Simulation summary

| Crystal | System | Theory | Remark | Result |
|---|---|---|---|---|
| free-standing HfO$_{2}$ slab (parent phase: polar orthorhombic Pca21, orientation: (011), cation layers: 8) | polarization along the c axis, (1×2) surface cell, 1 O²⁻ added to the positive side and 1 removed from the negative side per 74 Å² | r²SCAN+rVV10 | not checked against measurements; the k-mesh can miss a band edge | ionization energy at the positive polar face 5.58 eV; IP on the negative side of the polarization 5.81 eV; EA (positive polar face) 2.22 eV; electron affinity (EA) on the face with negative polarisation charge 2.44 eV; calculated VBM–CBM gap (counting any surface states) 3.37 eV |
| a free-standing (100) film of 6 cation layers cut from monoclinic (P21/c) ZrO2 | with 1 H2O taken up on each face per 28 Å² cell | one-shot HSE06 on r²SCAN+rVV10 orbitals and geometries | not checked against measurements; sensitive to the arrangement of H; the k-mesh can miss a band edge | two-surface average ionization energy (IE) 7.67 eV; χ (mean of both faces) 2.23 eV; calculated VBM–CBM gap (counting any surface states) 5.45 eV |